Q: What does ωB97X-D3(BJ) give for the gas-phase ligand exchange MoOF4 + Al(C2H5)3 → MoO(C2H5)F3 + Al(C2H5)2F?
A: The TS entropy at 298 K and 1 bar relative to separated reactants (singlet pathway, step 2 of 2) is -187.0 J/(mol K) and the ZPE correction to the TS enthalpy relative to the isolated reactants (singlet surface, step 2 of 2) is 7.3 kJ mol⁻¹.

Q: What does r²SCAN give for an O atom (bonded to 2 In and 2 Zn; 3.30 Å from the defect) at interstitial H (charge +1; as a hydroxyl; nearest metals In at 2.5 Å, Zn at 2.5 Å, Zn at 2.5 Å, Ga at 2.8 Å and Zn at 3.1 Å) in amorphous InGaZnO4 (remark: such values missed their lab check; a learned potential made the glass)?
A: The ¹⁷O quadrupole coupling constant (C_Q) is 3.18 MHz and the EFG asymmetry parameter η is 0.81.

Q: What does HSE06 give for the H interstitial paired with a vanadium dopant on a Si site in 4H-SiC (4H polytype, charge 0, spin 1, on the quasi-cubic site of Si, about Cs symmetry, nucleus: Si with 4 C at 1.84 to 1.90 Å, 3.15 Å from the atom with the most spin, mean of 2 alike) (remark: the isotropic part lacks core polarization)?
A: The eigenvalue of A(²⁹Si) closest to zero is -6.27 MHz, the median-magnitude eigenvalue of A(²⁹Si) is -6.72 MHz and the ²⁹Si principal hyperfine coupling constant of largest magnitude is -8.23 MHz.

Q: What does r2SCAN+rVV10 give for La2O3(0001) (hexagonal), starting from the bare surface, with 7.5 O per square nanometre exchanged for 2 F apiece (cell area 1.20 nm²) (remark: a rebuilt layer, which a real surface needn't reach)?
A: The no. of broken back bonds (whole cell) is 12.

Q: What does ωB97X-D3(BJ) give for the transition state of the gas-phase protolysis Sc(MeCp)3 + HCOOH → Sc(HCOO)(MeCp)2 + MeCpH (singlet path; MeCpH: 1-methylcyclopentadiene)?
A: The imaginary frequency magnitude is 1377 cm-1 and the overall charge on the first reactant's atoms by Hirshfeld (stockholder) partitioning is 0.03 e.

Q: What does r²SCAN give for the H interstitial (H_i) in zincblende AlAs [F-43m] (spin state with total moment 1 μB for defect charge 0 and 0 μB for defect charge -1) (remark: one charge is never the lowest (negative U); from an extrapolated curve; such barriers missed their lab check, and real ones can be far lower)?
A: The Eb,n (classical, CC diagram, q = 0 before capture) is 0.13 eV, the electron capture barrier from Marcus theory (initial charge state 0) is 0.19 eV, the hole capture barrier Eb (classical, CCD, initial charge state q = -1) is 0.05 eV and the Marcus barrier for hole capture in charge state -1 is 0.07 eV.

Q: What does HSE06 on r2SCAN geometries give for an In atom (neighbours O at 2.03, 2.07, 2.10 and 2.15 Å; nearest metal In at 3.21 Å; 2.39 Å from the defect) at an O vacancy holding one H (charge 0; as H on metal; the missing O was bonded to 2 In and 1 Ga; nearest metals In at 2.1 Å, Ga at 2.2 Å, In at 2.4 Å, Zn at 3.8 Å and In at 3.9 Å) in amorphous 10:1:1 indium-gallium-zinc oxide (remark: a learned potential made the glass; it may ionize in a larger cell; this form is never the stable one in HSE06)?
A: The spin-up minus spin-down s-electron count in the atomic PAW sphere is 0.008 electrons, the p-orbital spin population in the atom's PAW sphere is 0.009 electrons and the d-projected spin population within the atomic PAW sphere is 0.006 electrons.

Q: What does HSE06 on r2SCAN geometries give for an O atom (bonded to 2 In and 2 Ga at 1.94 to 2.38 Å) in amorphous In-Ga-O with In:Ga = 2:1 (no defects, quench #6) (remark: such values missed their lab check; a learned potential made the glass)?
A: The ¹⁷O quadrupole coupling constant (C_Q) is 3.46 MHz.

Q: What does HSE06 give for interstitial O in amorphous Ga-Zn oxide (Ga:Zn = 5:1) (at a site where it rests at charge 0 as a peroxide ion, with O bonded to Ga at 1.94 Å, Ga at 2.03 Å, and O bonded to Ga at 1.91 Å, Ga at 2.08 Å) (remark: a learned potential made the glass; not checked against measurements, and a related check on crystals missed; a single hole may be bound too weakly; one site in one model; a lower form of another sort isn't counted)?
A: The effective electron–electron correlation energy U is -1.08 eV.

Task: estimate the RPBE on r2SCAN geometries result for an excess Ga atom in non-crystalline W50Si20N30 (starting positions at the largest voids, after relaxation, mean over sites) (remark: not checked against measurements; a learned potential made the glass; the glass settled further at some sites).
Answer: incorporation energy with respect to bulk Ga 0.81 eV

Q: What does optB88-vdW//rev-vdW-DF2 give for the reaction Zn(C2H5)2* → Zn(C2H5)* + C2H5* on Mo(110) precovered with 8.0 Cl per nm² (1.12 nm² cell) (remark: the same calculation in rev-vdW-DF2 missed its lab check on clean surfaces' barriers; the saddle has no imaginary mode on a rigid slab; the layer rearranges into a higher form than its reference, and a lower one may exist)?
A: The energy of the activated complex relative to the reactant in the gas phase is -0.27 eV and the transition-state energy relative to that on the clean surface, both referenced to the gas phase is 1.42 eV.

Q: What does r²SCAN give for Pd at the Σ11 (332)[1-10] symmetric tilt grain boundary of fcc Cu (Cu substitutional site, 1.1 Å off the boundary plane, 1 solute/1.20 nm²) (remark: this method missed its lab check)?
A: The dopant or impurity segregation energy, bulk Cu substitutional site as zero (negative if trapped) is -0.10 eV.